We ran optB88-vdW//rev-vdW-DF2 on Ti(CH3)Cl3(ads) → TiCl3(ads) + CH3(ads) on the Al-terminated (110) surface of Al3Ti at a C2H5 precoverage of 5.7 nm⁻² (surface cell area 1.4 nm²) (remark: the same calculation in rev-vdW-DF2 missed its lab check on clean surfaces' barriers; the program warned about an electronic state; the layer rearranges into a higher form than its reference, and a lower one may exist; a lower path may have been missed; only an estimate, as no saddle converged) and found that its energy of the transition state relative to the gas-phase reactant is 1.46 eV. When the reaction Cl* + SiH3* → SiH3Cl (ligand's removal by a reducing agent's fragment; following SiH3Cl → SiH3* + Cl*; the grafted Si is bonded to four Ta of the surface) on bare Ta(110) (1.23 nm² cell) is calculated with RPBE//r2SCAN+rVV10 (remark: not checked against measurements; no saddle was found), the activation barrier is 2.73 eV. When the cleavage of the Ge–Si bond by aqueous OH⁻ in the GeH2(SiH3)-SiH3 cluster model of SiGe (with 1 more explicit water and 1 M etchant, direct path bypassing any adduct) is calculated with ωB97M-V/C-PCM//B3LYP-D4 (remark: this method missed its lab check; with so few waters the separated reactants lie too high, so the etchant seems too reactive), the Gibbs energy of the reactant complex relative to the separated reactants (25 °C) is 32.0 kJ/mol, the Gibbs energy of the first transition state relative to the separated reactants (Ge-O forms and Ge-Si breaks, 25 °C) is 71.3 kJ/mol, the Gibbs energy of the intermediate relative to the separated reactants (with the bond broken and a new group on the center, 25 °C) is 58.1 kJ/mol, the Gibbs energy of the second transition state relative to the separated reactants (H transfer, 25 °C) is 80.3 kJ/mol and the Gibbs energy of the product complex relative to the separated reactants (25 °C) is 21.0 kJ/mol. We ran PW6B95-D3(BJ) on a saddle from the learned potential OrbMol-v2 on the gas-phase oxidative addition Cu(hfac) + HI → CuH(hfac)I (hfac: hexafluoroacetylacetonate) (remark: not checked against measurements; DFT didn't confirm this saddle) and found that its transition-state electronic energy relative to the separated reactants (triplet path) is 196.8 kJ/mol. We ran binary-encounter-Bethe (BEB) theory on G0W0 levels//ωB97X-D3(BJ) on gaseous Nb(SiMe3)Cl4 (name: tetrachloro(trimethylsilyl)niobium) (remark: not checked against measurements) and found that its total electron-impact ionization cross section at 70 eV is 31.9 Å², its total electron-impact ionization cross section at 100 eV is 30.4 Å², its total electron-impact ionization cross section at 200 eV is 23.4 Å², its total electron-impact ionization cross section at 500 eV is 13.4 Å² and its total electron-impact ionization cross section at 1000 eV is 8.02 Å². When a surface Cu atom (bonded to 9 Cu, and to Ir of the adsorbate; 0.1 Å above the adsorbate-free surface's top heavy atom; one of 4 alike) beside intact adsorbed (1,3-cyclohexadiene)(methylcyclopentadienyl)iridium on uncovered (111) face of copper (surface concentration Γ = 0.67 nm⁻²) is calculated with r2SCAN on r2SCAN+rVV10 geometries (remark: partly dissociated, with a bond stretched by over 18%), the Bader charge of Cu (ground state) is 0.02 e, the Bader charge of Cu (with the core hole, counting its charge) is 0.51 e and the range of the initial-state Cu 2p3/2 shifts over the like atoms (highest less lowest) is 0.44 eV. We ran DFT-r2SCAN on a Ga atom (bonded to 5 O at 1.85 to 2.06 Å) in amorphous In-Ga-Zn oxide (In:Ga:Zn = 2:3:1) (defect-free, quenched sample 5) (remark: such values missed their lab check; a learned potential made the glass) and found that its quadrupole coupling C_Q of ⁷¹Ga is -14.1 MHz and its field-gradient asymmetry η is 0.57. We ran rev-vdW-DF2 on the band of the rock of CH3 bonded to C (mixed with the C-C stretch of CH3 bonded to C; the 2nd highest in wavenumber of 3 such; one mode per cell) at the reacting site before the step Et* + H* → C2H6 (earlier: C2H6 dissociates at a bond to H) on bare Rh(111) (1.0 nm² cell) (remark: such values missed their lab check in r2SCAN+rVV10) and found that its harmonic wavenumber is 949 cm-1. We ran r2SCAN+rVV10 on the band of the N-C stretch of CH2 bonded to C and N (mixed with the C-C stretch of CH3 bonded to C; the 3rd highest in wavenumber of 4 such; 2 modes per cell) at the reacting site after the step Hf(NEtMe)4 → Hf(NEtMe)3* + NEtMe* on pristine β-Si3N4(0001) (cell area 1.5 nm²) (remark: such values missed their lab check in r2SCAN+rVV10; the product may have lower forms) and found that its harmonic wavenumber (intensity-weighted mean) is 880 cm-1 and its harmonic wavenumber with D in place of H is 735 cm-1. When the reaction Ti-O + HCl → Ti-Cl + H-O of one molecule with one Ti-O bond in amorphous TiO2 (at one 1.92 Å bond picked for a low transition state, with the attacked Ti bonded to 5 O, and the leaving O to 3 Ti at angles of 101° and 131° to the bond) is calculated with r2SCAN+rVV10 (remark: barely checked against measurements; a learned potential made the glass; probably about 0.2 eV too low, to judge by coupled cluster on molecules; the search is unsure in glasses with a metal; next to no barrier is left with zero-point energy; the attacked bond doesn't fully break), the activation barrier (from the molecule's lowest state beside the bond) is 0.02 eV. We ran r2SCAN+rVV10 on the reaction Si-Si + HBr → Si-Br + H-Si of one molecule with one Si-Si bond in hydrogenated amorphous silicon, with 10% H (modelled as H12Si108) (at one 2.43 Å bond picked for a low product, with the attacked Si bonded to 4 Si, and the leaving Si to 4 Si at angles of 62°, 91° and 119° to the bond, in the product) (remark: a learned potential made the glass; the molecule falls apart with no barrier) and found that its Bader charge of the attacked Si is 0.00 e, its Bader charge of the leaving Si is 0.69 e, its Bader charge of the molecule's Br is -0.70 e and its Bader charge of the transferred H is -0.62 e. When a Zn atom (bonded to 3 O; to 4 O without the defect; 1.85 Å from the defect) at an O vacancy with one H 2.3 Å away (charge -1; as H on metal; the missing O was bonded to 1 In and 3 Zn; the metals nearest to the vacant site are In at 1.5 Å, Zn at 1.7 Å, Zn at 1.9 Å, Zn at 2.4 Å and Zn at 3.4 Å) in amorphous indium-zinc oxide (1:1 In:Zn) is calculated with DFT-r2SCAN (remark: not checked against measurements; a learned potential made the glass; it may ionize in a larger cell; metals trap two of the electrons, and in HSE06 such forms are almost never as stable as charge +1; without the cell's charged background, about 0.2 eV higher per unit of positive charge; with the core hole its sign may differ), the initial-state Zn 1s binding-energy shift (relative to its element's mean in the defect-free film) is 0.73 eV and the initial-state Zn 1s binding-energy shift (relative to the same atom without the defect) is 0.76 eV. We ran DFT-r2SCAN on an In atom (neighbours O at 2.06, 2.08 and 2.08 Å; nearest metal In at 3.27 Å; 2.82 Å from the defect) with the most spin in its sphere at an O vacancy holding one H (charge 0; as H on metal; the missing O was bonded to 1 Ga and 2 Zn; nearest metals Ga at 1.9 Å, Zn at 2.0 Å, Zn at 2.3 Å, In at 2.8 Å and Zn at 3.5 Å) in amorphous In-Ga-Zn oxide (In:Ga:Zn = 1:1:4) (remark: a learned potential made the glass; it may ionize in a larger cell; this form is never the stable one in HSE06) and found that its net s spin on the atom (in its PAW sphere) is 0.148 electrons, its net p spin on the atom (in its PAW sphere) is 0.082 electrons and its net d spin on the atom (in its PAW sphere) is 0.003 electrons. When interstitial V in Nb4N3 (space group I4/mmm) is calculated with RPBE on r2SCAN geometries (remark: not checked against measurements), the solution energy (against bulk V) is 4.99 eV. When polar orthorhombic (Pca21) HfO2 with Er on 6.25% of the cation sites and compensating vacancies on 1.56% of the O sites (clamped to the polar phase's (111) plane at +2% biaxial strain, in its own lowest orientation, one quasi-random Hf30Er2O63 cell) is calculated with HSE06 on r2SCAN+rVV10 geometries (remark: not checked against measurements; 4f levels left out), the calculated band gap (counting any defect levels) is 5.03 eV. We ran DFT-r2SCAN on Ag on Cd's site next to Na on Cd's site in zinc-blende CdTe (space group F-43m) (charge 0, Cs symmetry, local vibrational mode: the 3rd highest of 4 found about its light atoms) (remark: may lie within the host's longitudinal optical band) and found that its harmonic wavenumber is 164 cm-1 and its harmonic wavenumber (64-site cell, one k-point) is 165 cm-1. We ran r2SCAN molecular dynamics on a recoiling O atom in InGaZnO4 (layered, Ga/Zn-ordered structure, axes b < a < c, bonded to 2 Ga and 2 Zn, 182-atom cell at 0 K, kicked about 3° off the line of one of its bonds, towards that neighbour, 3° from pointing at a bonded neighbour, 82° from the c axis, on a line that passes 0.1 Å from the Ga atom 1.9 Å ahead, one trajectory after a recoil of 35.7 eV) (remark: may be off, as a trajectory didn't conserve energy well) and found that its closest In-In approach in the cell is 3.06 Å, its closest In-O approach in the cell is 1.89 Å, its closest In-Zn approach in the cell is 2.47 Å, its closest O-O approach in the cell is 1.38 Å, its closest O-Zn approach in the cell is 1.52 Å and its closest Zn-Zn approach in the cell is 2.65 Å. We ran r2SCAN+rVV10 on Co6 cluster adsorbed on clean alpha-MoO3(010) (lowest total energy among the structures sampled, no cluster-surface reaction) (remark: this method missed its lab check; an atom lies within the surface; the flat form isn't level; the reference is hcp Co, though this method puts fcc lower) and found that its energy per atom relative to the bulk metal is 1.10 eV. When cyclo[CH2CH2CH2CH2CH2CH2]* → cyclo[CH2CH2CH2CH2CH2CH]* + H* on Pt(111) is calculated with optB88-vdW//rev-vdW-DF2 (remark: the same calculation in rev-vdW-DF2 missed its lab check), the activation barrier from the adsorbed reactant is 0.77 eV and the energy of the transition state relative to the gas-phase reactant is -0.09 eV. When substitutional germanium on the zirconium site complexed with substitutional titanium on the zirconium site in baddeleyite (zirconia) (charge +1, spin 1/2, about C1 symmetry, nucleus: Ge with 5 O at 1.86 to 1.97 Å, part of the defect, 2.82 Å from the atom with the most spin) is calculated with PBEsol on HSE06 geometries (remark: a lower, rearranged state exists; the isotropic part lacks core polarization), the isotropic ⁷³Ge hyperfine coupling a is 5.12 MHz and the axial ⁷³Ge hyperfine coupling b (A∥ = a + 2b) is 0.13 MHz. When a C atom (bonded to H and 2 C, and to 3 Mo of the surface; one of 2 alike) of intact adsorbed Mo(C6H6)2 on uncovered (110) face of molybdenum (surface concentration Γ = 0.89 nm⁻²) is calculated with r2SCAN on r2SCAN+rVV10 geometries (remark: partly dissociated, with a bond stretched by over 18%), the Bader charge of C (ground state) is -0.38 e, the Bader charge of C (with the core hole, counting its charge) is -1.19 e, the adsorbate's gain of Bader electrons with the core hole (which overstates the charge transfer) is 0.85 and the range of the initial-state C 1s shifts over the like atoms (highest less lowest) is 0.12 eV. We ran DFT-r2SCAN on substitutional silicon on the lanthanum site complexed with substitutional silicon on the lanthanum site in hexagonal lanthanum oxide (charge 0, C1 but nearly Cs symmetry, local vibrational mode: the highest of 6, mainly a stretch of O-Si) (remark: its lab check passed, but had no case like this) and found that its isotope shift of the harmonic wavenumber (³⁰Si in place of ²⁸Si at both of the defect's Si) is -13.4 cm-1 and its isotope shift of the harmonic wavenumber (¹⁸O in place of ¹⁶O at an O 1.64 Å from the defect's Si) is -13.2 cm-1. When Ni on B's site in cubic BAs (space group F-43m) (net spin 2 μB at charge -1 and 1 μB at charge -2) is calculated with DFT-r2SCAN (remark: such energies were too low in their lab check), the vertical photoionization energy (electron release from charge -2) is 0.15 eV and the vertical emission energy if radiative (hole capture at charge -2) is 1.23 eV. We ran DFT-r2SCAN on an O atom (bonded to 2 In and 2 Zn at 2.06 to 2.16 Å) in amorphous oxide with a metal composition of In:Ga:Zn = 2:1:3 (pristine, quenched model 4) (remark: such values missed their lab check; a learned potential made the glass) and found that its quadrupole coupling C_Q of ¹⁷O is 6.19 MHz and its field-gradient asymmetry η is 0.15.